Ga$_2$Po$_5$ (I4/m); r2SCAN+rVV10; mean Bader charge (Ga): 0.48 e; mean Bader charge (Po): -0.19 e
Y6BiP2Se3 (C2/m); r2SCAN+rVV10; mean Bader charge (Y): 1.75 e; mean Bader charge (Bi): -1.69 e; mean Bader charge (P): -2.10 e; mean Bader charge (Se): -1.54 e
BaMn$_4$Sb$_{12}$ (Im-3); r2SCAN+rVV10; mean Bader charge (Ba): 1.24 e; mean Bader charge (Mn): 0.56 e; mean Bader charge (Sb): -0.29 e
K3LaBi2Te6 (C2/m); r2SCAN+rVV10; mean Bader charge (K): 0.79 e; mean Bader charge (La): 1.76 e; mean Bader charge (Bi): 0.91 e; mean Bader charge (Te): -0.99 e
MnFeRu$_2$ (Imm2); r2SCAN; mean Bader charge (Mn): 0.62 e; mean Bader charge (Fe): 0.33 e; mean Bader charge (Ru): -0.48 e
RbTlZnI$_4$ (P2$_1$/m); r2SCAN+rVV10; mean Bader charge (Rb): 0.83 e; mean Bader charge (Tl): 0.65 e; mean Bader charge (Zn): 0.79 e; mean Bader charge (I): -0.57 e
K2MoBr5Cl (C2); r2SCAN+U+rVV10; mean Bader charge (K): 0.88 e; mean Bader charge (Mo): 1.78 e; mean Bader charge (Br): -0.58 e; mean Bader charge (Cl): -0.62 e
Zr5FeRu4 (P4/mmm); r2SCAN; mean Bader charge (Zr): 1.49 e; mean Bader charge (Fe): -1.21 e; mean Bader charge (Ru): -1.56 e